Task: estimate the optB88-vdW//rev-vdW-DF2 result for the surface reaction SiH4(ads) → SiH3(ads) + H(ads) on Ni/Si-terminated NiSi(111) initially covered with 6.9 Cl adatoms per nm² (periodic surface cell of 1.16 square nanometres) (remark: the same calculation in rev-vdW-DF2 missed its lab check on clean surfaces' barriers; the layer rearranges into a higher form than its reference, and a lower one may exist).
Answer: Ea of the reverse step, with the products adsorbed apart as the reference 0.55 eV

Q: What does HSE give for substitutional Si on the Hf site neighboring substitutional Sr on the Hf site in ordered Hf0.5Zr0.5O2 [Pc] (polar orthorhombic phase, Hf and Zr in alternate (001) planes, charge -1, spin 1/2, about C1 symmetry, nucleus: Hf with 7 O at 2.07 to 2.21 Å, 2.14 Å from the atom with the most spin) (remark: this charge is never the stable one)?
A: The integrated spin magnetization in the atom's Voronoi volume is -0.008 electrons, the p-projected spin magnetization within the atom's PAW sphere is -0.001 electrons and the d-orbital spin population in the atom's PAW sphere is -0.008 electrons.